{"compound": "GdRhSi (001)", "space_group": "Pnma", "system": "Gd-terminated, with Si beneath", "method": "r²SCAN", "outward relaxation of surface Gd atoms relative to the slab center [Å]": -0.01}
{"compound": "forsterite (Mg2SiO4)", "space_group": "Pnma", "system": "Pr incorporated on the Mg sublattice, site 4c at 0.22 0.25 0.49", "method": "r²SCAN with HSE06 band edges", "remark": "further charges may be stable", "unpaired electron count excluding 4f shells at charge +1": 0.00, "unpaired electron count excluding 4f shells at charge 0": 1}
{"compound": "Ca2(Se2O5)(SeO3)", "space_group": "P-1", "system": "Na on Ca's site, site 2i at 0.21 0.34 0.04", "method": "r²SCAN with HSE06 band edges", "zero-phonon line (ZPL) for electron capture at q = 0 [eV]": 3.52, "E_rel (e⁻ capture at q = 0) [eV]": 1.26, "mean energy of the phonons coupled to electron capture by a center of charge 0 [meV]": 59, "lower bound on the Huang–Rhys factor S for electron capture in charge state 0": 21.3, "classical electron capture barrier ΔE_b (initial charge 0) [eV]": 1.02, "luminescence peak if a centre of charge 0 captures an electron radiatively [eV]": 2.27}
{"compound": "SrTaF7 (010)", "space_group": "P2_1/m", "system": "F-terminated, with F and SrTaF3 beneath", "method": "r²SCAN", "filled surface-state level above E_v [eV]": 0.29, "scalar surface stress ½ Tr f (positive if tensile) [N/m]": 0.9}
{"compound": "ordered Ba0.5Sr0.5As (10-10)", "space_group": "P-62m", "system": "Ba-terminated, with 2 As beneath, from the bulk band edges", "method": "r²SCAN+rVV10", "electron affinity (EA) [eV]": 2.44}
{"compound": "monazite-type SrSeO4", "system": "La incorporated on the Sr sublattice, in equilibrium with the phases into which the crystal would decompose", "method": "r²SCAN with HSE06 band edges", "remark": "further charges may be stable", "formation energy at the VBM for charge state +1 [eV]": -2.93}
{"compound": "LuNi0.5Mn0.5O3", "space_group": "Pnma", "system": "configurationally random alloy", "method": "r²SCAN+U", "average magnitude of the local Mn spin moment (atomic spheres) [μ_B]": 2.72, "average magnitude of the local Ni spin moment (atomic spheres) [μ_B]": 1.61}
{"compound": "BaAgAs", "space_group": "P6_3/mmc", "system": "H at an interstitial site, in the growth that favours it most", "method": "r²SCAN+rVV10 with HSE06 band edges", "formation energy at the VBM for charge state +1 [eV]": 1.35, "formation energy at the VBM for charge state 0 [eV]": 1.20, "formation energy at the VBM for charge state -1 [eV]": 1.20}
{"compound": "VMoO5 (001)", "space_group": "P4/n", "system": "O-terminated, with V and 4 O beneath, from the bulk band edges", "method": "r²SCAN+rVV10", "VBM depth below vacuum [eV]": 6.92}
{"compound": "Ba5Sr4In4 (100)", "space_group": "I4/m", "system": "terminated by a half layer of Ba, with BaSrIn beneath", "method": "r²SCAN", "outward relaxation of surface Ba atoms relative to the slab center [Å]": -0.01}
{"compound": "ordered GaSb0.75As0.25", "space_group": "I-42m", "system": "Sb-on-Ga antisite defect", "method": "r²SCAN+rVV10 with HSE06 band edges", "(2+/+) charge transition level above the VBM [eV]": 0.28, "(2+/+) charge transition level below the CBM [eV]": 0.59, "(+/0) charge transition level above the VBM [eV]": 0.63, "(+/0) charge transition level below the CBM [eV]": 0.24}
{"compound": "ZnPt3O6", "space_group": "Cmmm", "system": "N incorporated on the O sublattice, site 8p at 0.21 0.37 0, in equilibrium with the phases into which the crystal would decompose", "method": "r²SCAN with HSE06 band edges", "defect formation energy with E_F halfway between the VBM and CBM [eV]": 1.99}